Simulation summary

Task: estimate the r2SCAN meta-GGA result for a V_As (q = 0) center in lithium beryllium arsenide LiBeAs in No. 186 (periodic cell with 72 atoms).
Answer: mean outward shift of the defect site's first shell of neighbours -0.080 Å and largest shift of a host atom 0.536 Å